DFT results

Formula  Space group  System  Method  net spin moment [μB per atom]
CaNi4O8  No. 166  +1.5% biaxial strain in (0001), no Poisson relaxation  HSE06  0.15